Simulation summary

Formula & Space group & Case & Method & Electron affinity [eV] \\
\hline
Ag$_2$GeSTe$_2$ (010) & Cmc2$_1$, no. 36 & d$_{slab}$ = 10.9 Å & r2SCAN & 4.7 \\
Zn$_2$CaSb$_2$ (10-11) & P-3m1, no. 164 & d$_{slab}$ = 10.2 Å & PBEsol & 3.7 \\
Na2HgF4 & C2/m & (001) surface, 15.3 Å film & HSE06 & 3.4 \\
CuAgCs$_2$O$_4$ (010) & Amm2, no. 38 & d$_{slab}$ = 7.8 Å & HSE06 & 2.3 \\